{"formula": "Zr2ZnAs", "sg": "P21/m", "xc": "DFT-r2SCAN", "e-ph-limited resistivity at 300 K, minimised over current direction [μΩ cm]": 14.83}